Simulation summary

Formula; Space group; System; Functional; Density of states within about 0.4 eV of the Fermi energy [states/eV per atom]
Ca2Au2AsSb; P3m1; neutral V_Sb, 24-atom cell; OFR2; 0.125
MAX-phase Mo2GaC; -; Bi_Mo, 1 in 16; DFT-HSE06; 0.448
BaAl2Ge2; I4/mmm; Si_Ge, 1 in 10; DFT-PBEsol; 0.248
Sr6Mg2N; Fm-3m; -; optB88-vdW; 0.956